Calculated properties

Q: What does DFT (PBEsol) give for Pt substituting for Rh in BaRhSbO$_6$ [P312] (1/6 substitution)?
A: The M$_{tot}$ per cell is 11 μB and the highest spin moment of any atom is 0.959 μB.